Computed values

## SnGeSi2O8 (C2), +3.6% biaxial strain in the (001) plane
HSE06@PBE results
theoretical smallest direct gap: 5.294 eV

## WMoS4 (P-6m2)
DFT (PBE) results
theoretical smallest direct gap: 1.502 eV
experimental value: Mo0.5W0.5S2 (alloy, P63/mmc): smallest direct gap 1.86 eV (300 K, A exciton transition energy, exciton binding not added)

## elpasolite Rb2KInF6
DFT (PBEsol) results
theoretical smallest direct gap: 5.485 eV

## delafossite AgTaN2
DFT-LDA results
theoretical smallest direct gap: 1.123 eV

## Sc2AlGaO6 (R3), +3.6% biaxial strain in the (0001) plane
GW (G₀W₀@PBE) results
theoretical smallest direct gap: 5.353 eV

## BC2N (Pmm2), +4.5% uniaxial strain along [010]
DFT (PBE) results
theoretical smallest direct gap: 1.342 eV

## Cd2SSe (R-3m), on the lattice of Sn2SSe
SCAN results
remark: doubtful: the gap is so narrow that the bands may be crossed or inverted
theoretical smallest direct gap: 0.222 eV

## SnGeSeTe (R3m)
B3LYP results
remark: doubtful: the step to a band edge, which was taken from another method's bands, may not hold here
theoretical smallest direct gap: 0.929 eV

## Al6N5P (Cm)
HSEsol results
theoretical smallest direct gap: 1.641 eV

## Hf3Zr2Se10 (P-3m1), +1% biaxial strain in the (0001) plane
DFT-LDA results
remark: doubtful: the gap is so narrow that the bands may be crossed or inverted
theoretical smallest direct gap: 0.826 eV

## RbCl (Pm-3m), +2.4% uniaxial strain along [110]
GW (G₀W₀@LDA) results
theoretical smallest direct gap: 7.800 eV
experimental value: unstrained RbCl (NaCl structure, Fm-3m): band gap 8.35 eV

## Li2CdSiTe4 (I-4), +6.75% shear strain between [100] and [001]
HSE06 hybrid DFT results
theoretical smallest direct gap: 2.429 eV